First-principles data

EuPm<sub>2</sub> (I4/mmm) by r2SCAN meta-GGA -> formation energy 0.01 eV per atom
Co<sub>3</sub>HfB<sub>2</sub> (P6/mmm) by r²SCAN+rVV10 -> formation energy -0.50 eV per atom
AlCaLiN<sub>2</sub> (P2<sub>1</sub>/c) by r2SCAN meta-GGA -> formation energy -1.23 eV per atom
Zn<sub>2</sub>CdTe<sub>3</sub> (Imm2) by r2SCAN meta-GGA -> formation energy -0.56 eV per atom
MoZn<sub>3</sub>N<sub>4</sub> (Pmn2<sub>1</sub>) by HSE06 hybrid DFT -> formation energy -0.23 eV per atom
beta-HgS (F-43m) by r²SCAN+rVV10 -> formation energy -0.20 eV per atom [measured: formation enthalpy = -53.6 kJ/mol (metacinnabar, 298.15 K)]
Bi<sub>4</sub>ZnCe<sub>2</sub> (P-4m2) by r²SCAN+rVV10 -> formation energy -0.68 eV per atom
La<sub>2</sub>CaTe<sub>4</sub> (P2/m) by r²SCAN+rVV10 -> formation energy -1.81 eV per atom
SnRh<sub>5</sub> (Cmmm) by r2SCAN meta-GGA -> formation energy -0.15 eV per atom
Cu2BeGeTe4 (I-4) by r2SCAN meta-GGA -> formation energy -0.20 eV per atom
MoCu<sub>7</sub>Y<sub>24</sub>O<sub>48</sub> (P1) by r²SCAN+U -> formation energy -3.16 eV per atom
MgGa2SiAs4 (I-42m) by r²SCAN+rVV10 -> formation energy -0.41 eV per atom
Sn<sub>3</sub>Na<sub>4</sub>S<sub>8</sub> (C2/c) by r²SCAN+rVV10 -> formation energy -0.91 eV per atom
Mn<sub>5</sub>B<sub>6</sub> (Cmmm) by GGA-PBEsol -> formation energy -0.46 eV per atom
InAgZr (F-43m) by r2SCAN meta-GGA -> formation energy -0.15 eV per atom
Ag3V4O12 (P1) by r²SCAN+U -> formation energy -1.77 eV per atom